Q: What does DFT-LDA give for GaSH (Amm2) (on the lattice of GaSF)?
A: The calculated minimum vertical band gap is 2.807 eV.

Q: What does DFT (PBEsol) give for C10H8I2N2Ni (C2/c, monoclinic) (constrained to the C10H8I2N2Pt lattice)?
A: The calculated minimum vertical band gap is 1.076 eV.

Q: What does GW (G0W0@r2SCAN) give for potassium hexafluorophosphate (R-3, rhombohedral) (shear strain of +1.8% between the [0001] and [11-20] directions) (remark: doubtful: the cell may not be fully relaxed)?
A: The calculated minimum vertical band gap is 12.70 eV.

Q: What does r2SCAN0 give for Sc2Se2Te (Immm, orthorhombic) (-1% (001) biaxial strain)?
A: The calculated minimum vertical band gap is 3.008 eV.

Task: estimate the DD-RSH-CAM result for W2MoSe6 (P-6m2, hexagonal) (pressurized to 0.5 GPa).
Answer: calculated minimum vertical band gap 1.776 eV

Q: What does HSE06 hybrid DFT give for Cs4RbCuSb2 (R-3m, rhombohedral) (under uniaxial strain of -1% in the [1-100] direction)?
A: The calculated minimum vertical band gap is 1.518 eV, the E(ε) − E(0) is 0.138 meV/atom and the axial stress under uniaxial loading (tensile positive) is -0.111 GPa.

Task: estimate the SOGGA11-X result for Ca2PbCl6 (P-31m, trigonal) (-1.5% (0001) biaxial strain).
Answer: calculated minimum vertical band gap 6.735 eV

Q: What does r2SCAN meta-GGA give for LaHfPO6 (P312, trigonal) (constrained to the LaHfSbO6 lattice)?
A: The calculated minimum vertical band gap is 3.234 eV.

Q: What does HSE06 hybrid DFT give for Sn3Ge3Cl16 (P1)?
A: The calculated minimum vertical band gap is 2.497 eV and the reciprocal of the direction-averaged inverse hole effective mass is 1.175 m_0.

Task: estimate the DD-r2SCANH result for CaInI3 (Cmcm, orthorhombic).
Answer: calculated minimum vertical band gap 4.369 eV

Task: estimate the B3LYP result for PbMgZnSe3 (P3m1) (on the lattice of PbCdZnSe3).
Answer: calculated minimum vertical band gap 2.543 eV

Q: What does HSE06 hybrid DFT give for SbGaO2Se (P4mm, tetragonal) (-1.5% (001) biaxial strain)?
A: The calculated minimum vertical band gap is 2.707 eV, the optical transition energy (median) is 5.722 eV, the E(ε) − E(0) is 6.140 meV/atom and the direction-averaged in-plane stress σ_ip (positive for tension) is -3.914 GPa.